First-principles data

| compound | system | method | remark | dissociation energy at 0 K [eV] |
|---|---|---|---|---|
| gas-phase dissociation Ta(NtBu)Br2⁺ → TaBr2⁺ + NtBu | - | ωB97M-V//ωB97X-D3(BJ) | not checked against measurements | 6.12 |
| the gas-phase dissociation RuI2(CO)3⁺ (rearranged) → RuI(CO)3 + I⁺ | - | ωB97M-V//ωB97X-D3(BJ) | not checked against measurements; includes a large, rough spin-orbit shift | 3.93 |
| formation of C2H3F⁺ by gas-phase elimination of atomic H from the rearranged molecular ion CH2FCH2⁺ | parent molecule: 2-fluoroethyl radical | ωB97M-V//ωB97X-D3(BJ) | not checked against measurements | 3.86 |
| loss of NiPr2 from gas-phase SiH2(NiPr2)⁺ to form SiH2⁺ | - | ωB97M-V//ωB97X-D3(BJ) | not checked against measurements | 5.93 |
| gas-phase dissociation ZnMe(SiH3)⁺ → ZnMe⁺ + SiH3 | - | ωB97M-V//ωB97X-D3(BJ) | not checked against measurements | 1.63 |
| the gas-phase dissociation nBuOH⁺ (rearranged) → CH2CH2OH + C2H5⁺ | parent molecule: 1-butanol | ωB97M-V//ωB97X-D3(BJ) | not checked against measurements | 2.32 |
| gas-phase dissociation InMe2(CH2Ph)⁺ → InMe2⁺ + CH2Ph | - | ωB97M-V//ωB97X-D3(BJ) | not checked against measurements | 1.10 |
| gas-phase dissociation Al(EtCp)Me⁺ → Al(EtCp)⁺ + CH3 | - | ωB97M-V//ωB97X-D3(BJ) | not checked against measurements | 3.69 |
| gas-phase dissociation ZnMe(NMe2)⁻ → Zn(NMe2)⁻ + CH3 | - | ωB97M-V//ωB97X-D3(BJ) | not checked against measurements; the ion is at best metastable | 1.53 |
| cleavage of an isolated Ag(OH)⁺ ion into OH⁺ and a neutral silver atom | - | ωB97M-V//ωB97X-D3(BJ) | not checked against measurements | 6.62 |
| gas-phase dissociation InF3(PMe3)⁻ → InF3⁻ + PMe3 | - | ωB97M-V//ωB97X-D3(BJ) | not checked against measurements | 0.19 |
| loss of CO from gas-phase MoBr(CO)4⁺ to form MoBr(CO)3⁺ | - | ωB97M-V//ωB97X-D3(BJ) | not checked against measurements; far from the other functionals; a ground state's spin is unsure | 1.19 |
| gas-phase dissociation Si(iPr)3⁻ → Si(iPr)2 + iPr⁻ | - | ωB97M-V//ωB97X-D3(BJ) | not checked against measurements | 3.66 |
| gas-phase cleavage of the parent ion SnI4⁺ into the fragment ion SnI3⁺ and atomic I | - | ωB97M-V//ωB97X-D3(BJ) | not checked against measurements | 0.76 |
| the gas-phase dissociation Ti(OtBu)2⁻ → Ti(OtBu) + OtBu⁻ | - | ωB97M-V//ωB97X-D3(BJ) | not checked against measurements; a ground state's spin is unsure | 3.85 |
| the gas-phase dissociation Si(allyl)Me3⁺ → SiMe3⁺ + allyl | - | ωB97M-V//ωB97X-D3(BJ) | not checked against measurements | 1.21 |
| the gas-phase dissociation MoO(OMe)2⁺ → MoO(OMe) + OCH3⁺ (rearranged) | - | ωB97M-V//ωB97X-D3(BJ) | not checked against measurements | 3.74 |
| the gas-phase dissociation 4-MeOC6H4NH2⁺ → C7H7O (SMILES COc1cc[c]cc1) + NH2⁺ | parent molecule: 4-methoxyaniline | ωB97M-V//ωB97X-D3(BJ) | not checked against measurements | 8.64 |
| the gas-phase dissociation SnCl2(NH2)⁺ → SnCl(NH2)⁺ + Cl | - | ωB97M-V//ωB97X-D3(BJ) | not checked against measurements | 2.97 |
| unimolecular decomposition IrOF⁻ → O⁻ + IrF in vacuum | - | ωB97M-V//ωB97X-D3(BJ) | not checked against measurements; unsure, as CCSD(T) disagrees; includes a large, rough spin-orbit shift | 6.51 |
| gas-phase release of a singly charged bromine cation from IrCl2Br2⁺ to form IrCl2Br | - | ωB97M-V//ωB97X-D3(BJ) | not checked against measurements | 4.13 |
| the gas-phase dissociation As(OMe)3⁺ → As(OMe)2 + OCH3⁺ (rearranged) | - | ωB97M-V//ωB97X-D3(BJ) | not checked against measurements | 1.42 |
| formation of CuCl⁺ by gas-phase elimination of atomic Cl from the rearranged molecular ion CuCl2⁺ | - | ωB97M-V//ωB97X-D3(BJ) | not checked against measurements; the double hybrid and the other functionals disagree | 2.13 |
| the gas-phase dissociation Cu(nacnac)(PH3)⁺ → Cu(PH3) + nacnac⁺ (rearranged) | nacnac: N,N'-dimethyl-2,4-pentanediiminato | ωB97M-V//ωB97X-D3(BJ) | not checked against measurements | 2.27 |
| gas-phase dissociation Ru(EtCp)(dmpd)⁻ (rearranged) → Ru(EtCp)⁻ + dmpd | dmpd: 2,4-dimethylpentadienyl | ωB97M-V//ωB97X-D3(BJ) | not checked against measurements; a ground state's spin is unsure; the ion is at best metastable | 4.25 |
| gas-phase cleavage of the parent ion ZrCl(OH)3⁺ into the fragment ion Zr(OH)3⁺ and atomic Cl | - | ωB97M-V//ωB97X-D3(BJ) | not checked against measurements; a structure keeps a stray imaginary mode | 1.02 |
| gas-phase dissociation As2⁺ → As⁺ + As | parent molecule: diarsenic | ωB97M-V//ωB97X-D3(BJ) | not checked against measurements; an atom's spin-orbit lowering may be too small | 3.87 |
| the gas-phase dissociation AsH(SiH3)⁺ (rearranged) → As(SiH3) + H⁺ | - | ωB97M-V//ωB97X-D3(BJ) | not checked against measurements | 8.33 |
| gas-phase cleavage of the parent ion NbCl5(CO)⁺ into the fragment ion NbCl4(CO)⁺ and atomic Cl | - | ωB97M-V//ωB97X-D3(BJ) | not checked against measurements | 0.62 |
| loss of NH2 from gas-phase VO(NH2)⁺ to form VO⁺ | - | ωB97M-V//ωB97X-D3(BJ) | not checked against measurements | 3.12 |
| the gas-phase dissociation Ta(NtBu)(OH)2⁻ → Ta(NtBu)(OH) + OH⁻ | - | ωB97M-V//ωB97X-D3(BJ) | not checked against measurements; spin-contaminated | 4.65 |
| gas-phase dissociation IrCp(CNMe)⁺ → IrCp + CNMe⁺ | CNMe: methyl isocyanide | ωB97M-V//ωB97X-D3(BJ) | not checked against measurements | 8.26 |